Computed values

compound  symmetry  functional  remark  highest zone-center phonon [cm-1]
MgHgZn2S4  P3m1  PET-OMat-S (machine-learned potential)  without LO-TO splitting  367
CoPtCu5  Cm  PET-OMat-S (machine-learned potential)  without LO-TO splitting  246
ThGaSi  I-4m2  MACE-MPA-0 (machine-learned potential)  without LO-TO splitting  396
ZrTaN2  C2/m  PET-MAD-S 1.6 (machine-learned potential)  without LO-TO splitting  673
YSc3InN5  Imm2  MACE-MPA-0 (machine-learned potential)  without LO-TO splitting  605
ZrTi2N3  Immm  PET-OMAD-S (machine-learned potential)  without LO-TO splitting  587
BeCd2SSe2  Imm2  GGA-PBE  without LO-TO splitting  468
ScInN2  R-3m  GGA-PBE  without LO-TO splitting  564
Cd5SSe2Te2  R3m  GGA-PBE  without LO-TO splitting  258
Li4Cl3Br  R-3m  GGA-PBE  without LO-TO splitting  379
PtCu5  C2/m  MEAM (force field)  without LO-TO splitting  209
Sc2TiSiO7  Cm  rigid-ion Morse (force field)  without LO-TO splitting  1001
InAl4P3As2  R3m  PET-OMat-S (machine-learned potential)  without LO-TO splitting  450
Al5AsSb4  R3m  GGA-PBEsol  without LO-TO splitting  353
MgZn4S5  R3m  GGA-PBE  without LO-TO splitting  386
MoGeSi  I4mm  MACE-MPA-0 (machine-learned potential)  without LO-TO splitting  317